Computed values

At the PBEsol level, a (1 0 0)-oriented surface of LaNiCuAl$_2$ (P4/nmm, tetragonal) (6.3 Å film) shows a work function of 3.7 eV.
According to MS1, a slab model of the (0001) surface of Sc$_3$Rh$_2$ (about 11 Å thick, with Lu for the outermost Sc) has a work function of 2.4 eV.
According to HSE06, a (1 1 0)-oriented surface of TiIrZn$_2$ (F$\bar{4}$3m, cubic) (12.9 Å film) (remark: doubtful: the cells may differ in a second way, such as a distortion that only some of them made, so their differences needn't come from the stated change) has a work function of 4.4 eV.
At the r2SCAN+SOC level, a (0 0 1)-oriented surface of TaPt$_2$ (Immm, orthorhombic) (12.7 Å film) shows a work function of 5.3 eV.
At the rev-vdW-DF2 level, a slab model of the (100) surface of CaSn$_4$Se$_6$ (about 9 Å thick (on the ordered crystal's own axes)) shows a work function of 4.9 eV.
According to r2SCAN+rVV10, a (11$\bar{2}$0)-oriented surface of Ni$_2$AuSn$_4$ (R$\bar{3}$m, rhombohedral) (6.3 Å film) has a work function of 4.5 eV.
At the r2SCAN level, a (1 0 1)-oriented surface of Nb$_2$Cu (I4/mcm, tetragonal) (5.7 Å film) shows a work function of 4.1 eV.
According to PBEsol, a (0 1 0)-oriented surface of CsBiN (C2/m, monoclinic) (8.1 Å film) has a work function of 2.5 eV.
According to LDA, a (1 0 0)-oriented surface of TiCoPtGa (I$\bar{4}$m2, tetragonal) (7.7 Å film) has a work function of 4.2 eV.
At the WC level, a (10$\bar{1}$0)-oriented surface of Pt$_5$Al (P$\bar{6}$2m, hexagonal) (4.1 Å film) shows a work function of 5.3 eV.
According to PBEsol, a (1 0 0)-oriented surface of Ni$_3$Ge (Pmmn, orthorhombic) (8.1 Å film) has a work function of 5.0 eV.
At the HSE06 level, a slab model of the (110) surface of ZrAuZn$_2$ (about 9 Å thick, with Ag for the outermost Zn) shows a work function of 4.2 eV.